Compound & Symmetry & Case & Theory & Remark & Result \\
\hline
LiBC5 & Amm2 & Ni_Li center, 25% Ni substitution & DFT (PBEsol) & - & DOS near EF (about ±0.4 eV) 0.117 states/eV per atom; spin polarization near the Fermi level -31.54 %; cell spin magnetic moment 0.526 Bohr magnetons; largest local magnetic moment (spin contribution) 0.400 Bohr magnetons \\
delafossite CuGaO2 & R-3m & neutral V_Cu center, 28-site supercell, all Δμ = 0 relative to the elemental phases & r2SCAN meta-GGA & - & E_form 1.20 eV \\
ordered InSe0.5S0.5 & P63mc & freestanding sheet, 2-layer & HSE06@PBE & doubtful & E_vac − E_VBM 6.48 eV \\
OsNi3B4 (osmium nickel boride) & Pm & - & DFT (PBE) & - & density 9.828 g cm⁻³; average nearest-neighbor distance 1.981 Å; lattice parameter along the a axis 4.041 Å; lattice parameter b 3.008 Å; lattice constant c 5.693 Å; angle β between the conventional lattice vectors a and c 90.03 degrees \\
Y2Al3SnSi (yttrium aluminum tin silicide) & Cm & (0 1 0)-oriented surface, thickness t = 10.3 Å & r2SCAN meta-GGA & - & calculated band gap 0.00 eV \\
NiGaS2Br2 & Pmm2 & neutral V_Ni center, periodic cell with 24 atoms & rVV10 & - & DOS near EF (about ±0.4 eV) 0.554 states/eV per atom; cell spin magnetic moment 0.004 Bohr magnetons; largest local magnetic moment (spin contribution) 0.001 Bohr magnetons \\
TiSnS4 & - & Cl substituting for S (next to 1 Sn and 2 Ti) in a sheet, under -3% of biaxial strain in its plane, 1 in 24 & DFT (PBE) & - & E_vac − EF 5.81 eV \\
ordered In0.75Al0.25N & R3m & neutral V_In center (site 1 of 3), 32-site supercell, all Δμ = 0 relative to the elemental phases & DFT (PBE) & doubtful & E_form 5.99 eV \\
ZnSnN2 & R3m & (11-20) surface, 6.8 Å film & DFT (PBE) & - & surface formation energy 1.15 J/m² \\
InGa3Se3S & P3m1 & neutral Ga interstitial, 32-atom cell & PBE+D3(BJ) & - & largest atomic shift in the host crystal 0.353 Å \\
A-La2O3 & - & Cl_O center (4-fold site), substitution level 1/18 & r2SCAN meta-GGA & doubtful: it includes the strain energy of another functional's geometry & substitution energy 4.89 eV \\
Pt2TeS3 & P-3m1 & - & r²SCAN+D3(BJ) & - & heat of formation -0.47 eV atom⁻¹ \\
InGa2AlO6 (indium gallium aluminum oxide) & Cm & neutral V_O center (next to 1 Al and 2 Ga), 30-site supercell, all Δμ = 0 relative to the elemental phases & DFT (PBEsol) & - & E_form 5.19 eV \\
CoAuSi2 (cobalt gold silicide) & Pmn21 & (1 0 0)-oriented surface, thickness t = 5.2 Å & DFT (PBEsol) & - & average nearest-neighbor distance 2.259 Å; film thickness t from the outermost nuclear positions 3.640 Å; min. internuclear distance 2.189 Å \\
PtPd2NiGe4 (platinum palladium nickel germanide) & Pm & - & DFT-LDA & - & DOS near EF (about ±0.4 eV) 0.328 states/eV per atom \\
antiferrodistortive SrTiO3 & - & neutral V_Ti center, periodic cell with 40 atoms & DFT (PBEsol) & - & average nearest-neighbor outward relaxation at the defect site 0.092 Å; largest atomic shift in the host crystal 0.169 Å \\